Calculated properties

At the r2SCAN level, HfZrCSb [P63mc] shows a nearest neighbours (Hf–C) of 2.30 Å, a nearest neighbours (Zr–C) of 2.35 Å and a nearest neighbours (Hf–Sb) of 2.99 Å.

According to r2SCAN, Mg2K2CsF7 [I4/mmm] has a calculated least direct gap of 7.64 eV.

At the r2SCAN level, the 151Eu Mössbauer spectrum of Eu2GeB2O8 [Pbcn] shows an isomer shift against EuF3 (Eu) of 1.1 mm/s.

According to r2SCAN, In2Y2Ca [P4/mbm] has a net moment of 0.21 μB/atom.

At the r²SCAN+rVV10 level, SrZrSb [P4/nmm] shows a shear modulus of 33.2 GPa, a Young's modulus of 83.1 GPa, a Poisson ratio of 0.25, a density of 5.72 g/cm³, a hydrostatic bulk modulus of 54.7 GPa and a universal anisotropy index of 0.46.

At the r2SCAN level, the 99Ru Mössbauer spectrum of K3RuH7 [Fmm2] shows an isomer shift against Ru metal (Ru) of -0.12 mm/s, a quadrupole coupling (Ru) of -0.74 mm/s, a field gradient Vzz (Ru) of -9.60 ×10²¹ V/m² and a field gradient's asymmetry (Ru) of 0.07.

At the r2SCAN level, Y5CS5 [C2/m] shows an elastic constant (C11) of 168 GPa, an elastic constant (C12) of 35.3 GPa, an elastic constant (C13) of 46.8 GPa, an elastic constant (C22) of 209 GPa, an elastic constant (C23) of 30.5 GPa and an elastic constant (C33) of 168 GPa.

At the r2SCAN level, Ba5(AsO4)2(SO4)S [Pm] shows a distance to the next valence band of 0.41 eV.

According to r2SCAN, Pu [P21/m] has a mean Bader basin volume (Pu) of 24.3 Å³.

According to r²SCAN+rVV10, Tl4PoSe5 [I4/m] has an electrons per atom (filled shells, Tl 6s) of 1.7, a band centre from the Fermi level (filled shells, Tl 6s) of -5.00 eV, an electrons per atom (filled shells, Tl 6p) of 1.2, an electrons per atom (filled shells, Po 6p) of 3.2, an electrons per atom (filled shells, Se 4p) of 4.4 and a band centre from the Fermi level (filled shells, Se 4p) of -2.72 eV.

According to r2SCAN, Au2Th [P6/mmm] has a states at Fermi level with spin-orbit coupling of 0.52 per eV per atom.

At the r2SCAN level, VTiS3 [R-3] shows a net moment of 0.00 μB/atom.